PBEsol run on SrErAu2Ga2 [#164] finished: E_form = -0.76 eV/atom
MS1 run on SnGe3Se3Te [#6] (remark: doubtful: it includes the strain energy of another functional's geometry) finished: E_form = -0.13 eV/atom
LDA run on Au2ZnCl4 [#121] (remark: doubtful: it includes the strain energy of another functional's geometry) finished: E_form = -0.47 eV/atom
vdW-DF3-opt1 run on BaPtTlSn2 [Imm2] finished: E_form = -0.60 eV/atom
PBEsol run on Cu2TlAlS4 [#121] finished: E_form = -0.54 eV/atom
HSE06 run on MoSn2Se6 [#12] (remark: doubtful: it includes the strain energy of another functional's geometry) finished: E_form = -0.36 eV/atom
r2SCAN run on Ag2HgSnS2TeSe [#8] finished: E_form = -0.27 eV/atom
r2SCAN run on Pd3Au [#139] finished: E_form = -0.06 eV/atom
r2SCAN+rVV10 run on Rh3Sn [#194] finished: E_form = -0.29 eV/atom
RPA@PBEsol run on Cu3Ga [#225] (remark: doubtful: it includes the strain energy of another functional's geometry) finished: E_form = -0.12 eV/atom
LDA run on Pb2In2O5 [P4/mmm] finished: E_form = -1.45 eV/atom
LDA run on Cd3ZnS3Te [#6] (remark: doubtful: it includes the strain energy of another functional's geometry) finished: E_form = -0.61 eV/atom
r2SCAN+SOC run on Y2Zn6Ga [#164] (remark: doubtful: it includes the strain energy of another functional's geometry) finished: E_form = -0.37 eV/atom
rev-vdW-DF2 run on Mg3Cd2ZnSe6 [#115] (remark: doubtful: it includes the strain energy of another functional's geometry) finished: E_form = -0.93 eV/atom
LAK run on VW2CN2 [Amm2] (remark: doubtful: it includes the strain energy of another functional's geometry) finished: E_form = -0.37 eV/atom
r2SCAN run on Mg2Sn2P3As [#5] finished: E_form = -0.41 eV/atom
PET-MAD-S 1.6 (machine-learned potential) run on Y2Au2Ga [#65] finished: E_form = -0.83 eV/atom
r2SCAN+SOC run on TiWAlC [#164] finished: E_form = -0.43 eV/atom
r2SCAN+D3(BJ) run on C6N6O3 [P63/m] finished: E_form = 0.04 eV/atom
r2SCAN run on Ca2Ge2Te3Se [Pm] finished: E_form = -0.94 eV/atom
optB88-vdW run on CdPb4Te5 [#139] (remark: doubtful: it includes the strain energy of another functional's geometry) finished: E_form = -0.39 eV/atom
PBEsol run on Ba2Mg2Al5Ga [C222] (remark: doubtful: it relaxed to a cell whose proportions differ from the given one's by over 8%) finished: E_form = -0.22 eV/atom
rMS-RPBEl run on MgAu2Al [#123] finished: E_form = -0.56 eV/atom
HSE06 run on CuGePTe [#160] finished: E_form = -0.04 eV/atom